## polar o-HfO₂ with 6.25% of the cations replaced by Lu and 1.56% of the O sites left vacant as compensation, Hf₃₀Lu₂O₆₃ SQS supercell, one configuration, matched to the polar phase's (001) plane at -2% biaxial strain, own lowest-energy orientation
DFT-LDA results
remark: not checked against measurements
energy relative to the polar Pca21 film: -25.5 meV per formula unit

## the reaction WF6* → WF5* + F* on Si-terminated tetragonal WSi2(112) precovered with 3.2 N(CH3)2 per nm², 1.24 nm² cell
rev-vdW-DF2 results
remark: this method missed its lab check on clean surfaces' barriers; the clean surface's value is doubtful; it binds differently on the clean surface
energy of the transition state less that on the clean surface, both relative to the gas: 0.18 eV

## N2 adsorbed on Ir(111) precovered with 9.7 O per nm², 1.03 nm² cell
rev-vdW-DF2 results
remark: the search may have missed a lower arrangement of the layer
N-N bond length within the adsorbate: 1.10 Å

## bare amorphous Al2O3, etch step *Al + *OH + HCl(g) → *Al-Cl + H2O(g) (HCl turning OH into H2O; once the site has reacted with 1 HCl), at a site with one Al that starts bonded to O at 1.78, O at 1.79, O at 1.86, O at 1.89 and O at 1.90 Å, 1.11 nm² cell
HSE06-D3(BJ)//r2SCAN+rVV10 results
remark: one patch of a glass that a learned potential made
calculated gap of the thin slab with its surface states (before the step): 5.37 eV
highest occupied level of the slab (before the step, relative to vacuum): -8.25 eV
lowest unoccupied level of the slab (before the step, relative to vacuum): -2.89 eV
calculated gap of the thin slab with its surface states (at the transition state): 5.44 eV
calculated gap of the thin slab with its surface states (after the step, with any gaseous product gone): 5.40 eV
highest occupied level of the slab (after the step, with any gaseous product gone, relative to vacuum): -8.49 eV

## model 3 of the SiO₂/Si(001) interface, O vacancy (charge 0; 5.6 Å into the amorphous SiO2 from the interface; nearest its centre are Si at 1.3 Å, Si at 1.3 Å and O at 2.3 Å) in a stack
PBEsol on HSE06 geometries results
remark: atoms' shifts narrowly missed their lab check; one small model of the interface
initial-state Si 2p binding-energy shift caused by the defect (one atom 3.8 Å from the defect's centre, the lower in value of 2 sorts there): 0.00 eV
initial-state Si 2p binding-energy shift caused by the defect (one atom 3.8 Å from the defect's centre, the higher in value of 2 sorts there): 0.09 eV
initial-state O 1s binding-energy shift caused by the defect (one atom 3.8 Å from the defect's centre): 0.00 eV
initial-state Si 2p binding-energy shift caused by the defect (one atom 3.9 Å from the defect's centre): 0.08 eV
initial-state O 1s binding-energy shift caused by the defect (one atom 3.9 Å from the defect's centre): 0.02 eV
initial-state O 1s binding-energy shift caused by the defect (one atom 4.0 Å from the defect's centre): -0.01 eV

## cyclo[C(CH₃)(SiCl₂)CHCHCHCH](ads) → cyclo[C(CH₃)(SiCl)CHCHCHCH](ads) + Cl(ads) on Si-terminated ZrSi₂(021), axes ordered c < a < b
harmonic transition-state theory on RPBE//rev-vdW-DF2 results
log10 of the forward rate constant in s⁻¹ (200 °C): 6.1
log10 of the forward rate constant in s⁻¹ (300 °C): 7.2
log10 of the forward rate constant in s⁻¹ (400 °C): 7.9
log10 of the backward rate constant in s⁻¹ (300 °C, per site at unit coverages): 1.4

## MgO (Fm-3m), B on Mg's site next to B on Mg's site, charge -1, spin 1/2, about C2v symmetry, nucleus: O with 1 B at 1.44 Å and 4 Mg at 1.97 to 2.23 Å, 1.44 Å from the atom with the most spin, mean of 2 alike
PBEsol on HSE06 geometries results
isotropic ¹⁷O hyperfine coupling a: 0.36 MHz
axial ¹⁷O hyperfine coupling b (A∥ = a + 2b): -7.10 MHz
quadrupole coupling eQVzz/h of ¹⁷O: -4.15 MHz
net spin on the atom (in its Voronoi cell): 0.040 electrons

## rhombohedral lanthanum aluminate (R-3c, No. 167), strontium-for-lanthanum substitution, energetically preferred configuration in each charge state
DD-r2SCAN results
remark: rough, as the host's stress is far from linear; not checked against measurements
pressure coefficient of the transition level's height above the valence band (+1/0): -6 meV/GPa
pressure coefficient of the transition level's depth below the conduction band (+1/0): -2 meV/GPa

## hydroxylated w-ZnO(0001) with a bridging OH coverage of 5.6 nm⁻², C atom (bonded to H and 2 O, and to O of the surface) of intact adsorbed HCOOH, surface coverage 0.92 nm⁻²
PBEsol ΔSCF on r2SCAN+rVV10 geometries results
remark: the slab has an unscreened polarization field; the slab's own field lowers the top's lines by roughly 0.2 eV against the substrate's; at best metastable, as a reacted form is lower; a bond of the surface opens
core-level C 1s binding energy (from the vacuum level of the adsorbate-free surface, calibrated to one measured line): 292.24 eV

## O vacancy near the a-Al₂O₃/ZnO(11-20) interface, 1.7 Å from interface 1 in a-Al₂O₃, coordinated by 3 Al
TASK results
remark: one site in one model; a metastable level in HSE06; the same calculation in HSE06 missed its lab check
transition level above valence band of ZnO (+1/0): 1.87 eV

## Sc- and P-codoped o-HfO₂ (Pca2₁), Sc at 9.38% and P at 9.38% of the cation sublattice, zero stress, single Hf₂₆Sc₃P₃O₆₄ SQS, homogeneous polarization switching via Pbcm, O ions crossing the cation planes
r2SCAN+rVV10 results
mean travel of the anions relative to the cations: 0.755 Å
effective charge of an anion over its travel: -2.08 e

## pristine TiN (100) facet, I atom (in H2ISi; bonded to Si, and to Ti of the surface) of the adsorbed product of the step SiH2I2 → SiH2I* + I*, surface coverage 0.86 nm⁻²
r2SCAN on r2SCAN+rVV10 geometries results
remark: the program warned about the relaxation's electronic state; the product may have lower forms
Bader charge of I (ground state): -0.56 e
Bader charge of I (with the core hole, counting its charge): 0.00 e
adsorbate's gain of Bader electrons with the core hole (which overstates the charge transfer): 0.55

## interstitial H near the Si(001)/HfSiO₄ interface, in amorphous HfSiO₄, 0.2 Å from interface 1 (HfSiO₄ on the top Si(001) surface), bonded to 1 Si for q = +1 and 1 Si for q = -1
HSE06 hybrid DFT results
remark: one site in one model; one charge is only metastable; not converged with the cell's size; its depth differs with its charge; this method missed its lab check; includes rebonding
mass-weighted displacement ΔQ between the charge states (+1/-1): 16.0 amu^½ Å

## first transition state in the aqueous cleavage of the Si-Si bond of SiHF2-SiH3 (a cluster model of silicon) by water (helped by H3PO4), 3 further explicit waters, etchant at 1 mol/L, associative path; at this point: Si-O forms and H transfer
B3LYP-D4/C-PCM results
Si-Si distance (bond to the leaving group): 2.352 Å
magnitude of the imaginary frequency: 596 cm-1
Si-O distance (forming bond): 1.963 Å
angle between the forming bond and the bond to the leaving group: 90 degrees

## gaseous BeCl2, name: beryllium dichloride
binary-encounter-Bethe (BEB) theory on Hartree-Fock orbitals with an ωB97M-V threshold results
remark: this method missed its lab check
peak total electron-impact ionization cross section: 7.81 Å²

## clean Si(100)-p(2×2) with buckled dimers, surface Si atom (bonded to 3 Si, and to Pt of the adsorbate; 0.2 Å below the adsorbate-free surface's top heavy atom) beside intact adsorbed Pt(MeCp)Me3, surface coverage 0.85 nm⁻²
PBEsol ΔSCF on r2SCAN+rVV10 geometries results
remark: its lab check passed, but had no case like this; partly dissociated, with a bond stretched by over 18%; at best metastable, as a reacted form is lower
core-level Si 2p3/2 binding-energy shift (relative to the substrate's own line): 0.46 eV

## clean 4H-SiC(11-20), etch step CCl4(g) → CCl3 (on 1 Si) + Cl (on 1 Si), where the CCl3 is held only through its Cl, with no bond from its C to the surface (CCl4 breaking its C-Cl bond), simulation cell with a 1.07 nm² cross-section parallel to the surface
r2SCAN+rVV10 results
zero-point correction to the activation barrier (from the adsorbed state): -0.02 eV
zero-point correction to the transition-state energy (relative to the separated reactants): -0.01 eV
zero-point correction to the adsorption energy before reaction: 0.01 eV

## MoOF4 adsorbed on Mo(110) precovered with 14.3 Zn per nm², 1.12 nm² cell
r2SCAN+rVV10//rev-vdW-DF2 results
remark: the same calculation in rev-vdW-DF2 missed its lab check on clean surfaces
adsorption energy (negative if bound): -1.96 eV

## free-standing HfO₂ slab (parent phase: monoclinic P21/c, orientation: (111), cation layers: 5), double-sided HCl adsorption, 3 per side per 49 Å² cell
one-shot HSE06 on r2SCAN+rVV10 orbitals and geometries results
remark: not checked against measurements
surface energy (mean of both faces, relative to the crystal and free HCl at 0 K): 0.08 J/m2
energy relative to the bulk monoclinic (P21/c) phase and free HCl at 0 K: 24.4 meV per cation

## C2H6 adsorbed on bare β-Si3N4(0001), coverage 0.67 per nm², intact
r2SCAN+rVV10 results
remark: not checked against measurements; the surface is metastable, as it has a lower form; at best metastable, as a reacted form is lower in r2SCAN+rVV10
adsorption energy (negative if bound): -0.57 eV

## the reaction SiH2I2* → SiH2I* + I* on Si-terminated MnP-type RhSi(011) (axes b < a < c) precovered with 10.1 F per nm², 1.58 nm² cell
harmonic transition-state theory on optB88-vdW//rev-vdW-DF2 results
remark: the same calculation in rev-vdW-DF2 missed its lab check on clean surfaces' barriers; the surface itself rearranges; the layer rearranges into a lower form than its reference; the layer has a lower arrangement that the search missed; the barrier may be too high, as the path starts above the reactants' lowest state; counts from the reactant's rearranged layer; the top may be too high, as its layer is in a higher form than the reactant's; may include a further rebuilding of the surface
log10 of the forward rate constant in s⁻¹ (200 °C): -22.4
log10 of the forward rate constant in s⁻¹ (300 °C): -16.4
log10 of the forward rate constant in s⁻¹ (400 °C): -12.2

## gas-phase abstraction Ru(cymene)(chd) + CH3 → Ru(cyclo[CH2CHCHCHCHCH])(cymene) + CH4, chd: 1,3-cyclohexadiene, cymene: p-cymene
PBE0-D3(BJ)//ωB97X-D3(BJ) results
remark: the same calculation in ωB97M-V missed its lab check on activation energies
activation enthalpy at 298 K (from separated reactants, doublet path): 17.4 kJ/mol

## amorphous In-Ga-O with In:Ga = 2:1, O atom (bonded to 2 In and 1 Ga; 3.77 Å from the defect) at interstitial H (charge -1; as a hydroxyl; nearest metals Ga at 2.5 Å, In at 2.5 Å, In at 2.9 Å, In at 2.9 Å and Ga at 2.9 Å)
r2SCAN meta-GGA results
remark: not checked against measurements; a learned potential made the glass; metals trap two of the electrons, and in HSE06 such forms are almost never as stable as charge +1; includes a lasting rearrangement of the glass; without the cell's charged background, about 0.2 eV higher per unit of positive charge; with the core hole its sign may differ
initial-state O 1s binding-energy shift (relative to its element's mean in the defect-free film): 0.21 eV
initial-state O 1s binding-energy shift (relative to the same atom without the defect): 0.20 eV

## B at the coincidence boundary between Ir (111) and TiN (001), solute coverage 1 atom per 1.02 nm², 16:11 coincidence cell, 4.3° rotation, TiN strained 3.6% and 0.3%
DFT (PBEsol) results
remark: the same calculation in r2SCAN missed its lab check; an idealized interface, with no sites tried inside the TiN
Rice-Wang change in the work of separation per solute atom (negative if embrittling) (solute on the TiN fracture surface): 3.45 eV